DFT results

Q: What does r2SCAN+rVV10 give for a surface Al atom (bonded to 3 O, and to O of the adsorbate; 0.3 Å above the adsorbate-free surface's top heavy atom) beside intact adsorbed iPrOH on clean α-Al2O3(0001) (surface concentration Γ = 0.73 nm⁻²)?
A: The shortest bond length Al-O is 1.71 Å, the longest bond length Al-O is 1.72 Å and the bond length Al-O (to the adsorbate) is 1.89 Å.